{"compound": "GaPdMg", "space_group": "I4mm", "method": "GGA-PBEsol", "calculated energy band gap [eV]": 0.0}
{"compound": "SbCr2AlO6", "space_group": "R3", "method": "GGA-PBEsol", "electron effective mass m* [m_e]": 2.11}
{"compound": "CuV5C2", "space_group": "Immm", "method": "HSE", "average DOS within approximately ±0.2 eV of the Fermi level [states/eV per atom]": 0.344}
{"compound": "TiRuAl2", "space_group": "F-43m", "system": "+2.25% biaxial strain in the (111) plane", "method": "GW (G0W0@HSE06)", "calculated min. direct gap [eV]": 0.554}
{"compound": "PtFeMnTi", "space_group": "Pmmm", "system": "uniaxial strain ∥ [001]: -2.4%", "method": "MVS", "remark": "doubtful", "average DOS within approximately ±0.2 eV of the Fermi level [states/eV per atom]": 0.595, "average electron speed at the Fermi level [10⁵ m/s]": 2.802, "spin polarization around the Fermi energy [%]": -85.68, "largest atomic spin magnetic moment [μB]": 3.394}
{"compound": "PbZnRh4Sc2", "space_group": "R-3m", "method": "r²SCAN", "mean atomic volume [Å³ per atom]": 16}
{"compound": "Cu9NiPt2", "space_group": "Cmmm", "method": "PET-OMat-S (machine-learned potential)", "lowest zone-centre optic mode frequency (negative when imaginary) [cm⁻¹]": 61.94}
{"compound": "BiSbSe3", "space_group": "P2_1/m", "method": "r²SCAN", "ΔH_f [eV/atom]": -0.3}
{"compound": "BiHfBa2O6", "space_group": "R-3", "method": "r²SCAN", "average DOS within approximately ±0.2 eV of the Fermi level [states/eV per atom]": 0.237}
{"compound": "Mo2CuZnO8", "space_group": "P-1", "system": "at a pressure of 4 GPa", "method": "PBEsol+DMFT", "largest long-lived d-shell local moment in the paramagnetic state [μB]": 0.823, "maximum instantaneous local moment of a d shell [μB]": 0.936}
{"compound": "ordered Hf0.25Ti0.75O2", "space_group": "C222", "method": "LAK", "remark": "doubtful", "orientationally averaged effective hole mass (harmonic average) [m_e]": 2.467}
{"compound": "ordered Cs0.75Na0.25NbO3", "space_group": "Im-3m", "method": "r²SCAN+rVV10", "mean atomic volume [Å³ per atom]": 13}